Computed values

3C-carborundum in F-43m, No. 216, Si-site vacancy (V_Si), 3C polytype, charge -1, spin 3/2, about Td symmetry, nucleus: C with 3 Si at 1.83 Å, with the most spin, mean of 4 alike | DFT-HSE06 | principal ¹³C hyperfine value (smallest in size): 29.1 MHz | principal ¹³C hyperfine value (middle in size): 29.1 MHz | principal ¹³C hyperfine value (largest in size): 81.3 MHz | core-polarization part of the isotropic ¹³C hyperfine coupling: -20.0 MHz